Calculated properties

rev-vdW-DF2 run on reaction Sc(CH3NC(CH3)NCH2)* → Sc* + CH3NC(CH3)NCH2* on Sc/Si-terminated ScSi(010) (axes c < a < b) (remark: the program warned about an electronic state) finished: breaking Sc-N bond distance at the TS = 4.23 Å, ν‡ (magnitude of the imaginary frequency, fixed slab) = 26 1/cm, net adsorbate charge at the transition state from Bader analysis = -0.93 e, ΔZPE‡ (forward) = -0.01 eV